DFT results

| Crystal | Space group | Case | Method | Remark | Result |
|---|---|---|---|---|---|
| bare non-crystalline InGaZnO4 | - | N atom (in C10H30N5Ta; bonded to 2 C and Ta; one of 3 alike) of reacted Ta(NMe2)5 (split into C8H24N4Ta (on Ga and O) and C2H6N (on Ga)), coverage 0.86 per nm² | r2SCAN+rVV10 | one small patch, and a learned potential made the glass; other products may be lower | N–C bond length 1.45 Å; N–Ta bond length 2.01 Å; height along the surface normal, measured from the adsorbate-free slab's topmost heavy atom 2.4 Å |
| bare Si0.5Ge0.5(100), with buckled dimers (p(2×2)) | - | N atom (in C2H6N; bonded to 2 C, and to Si of the surface) of reacted SiMe2(NMe2)2 (split into C4H12NSi (on Ge and Si) and C2H6N (on Si)), coverage 0.82 per nm² | r2SCAN+rVV10 | one random arrangement of the alloy; other products may be lower | N–C bond length 1.45 Å; adsorbate–surface N–Si bond length 1.74 Å; height along the surface normal, measured from the adsorbate-free slab's topmost heavy atom 1.2 Å |
| Si(100)-(2×1), with one OH and one H on each dimer, and every OH on the same side of the row | - | N atom (bonded to 2 C and Zr; accepting an H bond from O; one of 4 alike) of intact adsorbed Zr(NMe2)4, coverage 0.85 per nm² | r2SCAN+rVV10 | at best metastable, as a reacted form is lower | N–C bond length 1.45 Å; N–Zr bond length 2.11 Å; accepted H-bond length (H···acceptor, O donor) 1.87 Å; height along the surface normal, measured from the adsorbate-free slab's topmost heavy atom 2.2 Å |
| a-Al2O3 (7.2 OH/nm²) | - | N atom (bonded to 2 C and Si; one of 2 alike) of intact adsorbed SiH(NMe2)3, coverage 0.90 per nm² | r2SCAN+rVV10 | one small patch, and a learned potential made the glass; the surface is metastable, as it has a lower form | N–C bond length 1.45 Å; N–Si bond length 1.72 Å; height along the surface normal, measured from the adsorbate-free slab's topmost heavy atom 2.0 Å |
| 4H-carborundum | P63mc | Ti(Si)-N(i) pair, 4H polytype, charge -1, Cs symmetry | DFT-r2SCAN | - | d(N–C) at the defect 1.378 Å; total magnetic moment (spin contribution) 0 μ_B |
| uncovered (0001) face of ruthenium | - | N atom (in C10H24N3W; bonded to C and W, and to Ru of the surface; one of 2 alike) of reacted W(NtBu)2(NMe2)2 (split into C10H24N3W (on Ru) and C2H6N (on Ru)), coverage 0.63 per nm² | r2SCAN+rVV10 | other products may be lower | N–C bond length 1.47 Å; N–W bond length 1.87 Å; adsorbate–surface N–Ru bond length 2.09 Å; height along the surface normal, measured from the adsorbate-free slab's topmost heavy atom 2.2 Å |
| clean monoclinic HfO2(-111) surface | - | N atom (in C6H18HfN3; bonded to 2 C and Hf) of the adsorbed product of the step Hf(NMe2)4 → Hf(NMe2)3* + NMe2*, coverage 0.76 per nm² | r2SCAN+rVV10 | the product may have lower forms | N–C bond length 1.45 Å; N–Hf bond length 2.03 Å; height along the surface normal, measured from the adsorbate-free slab's topmost heavy atom 2.8 Å |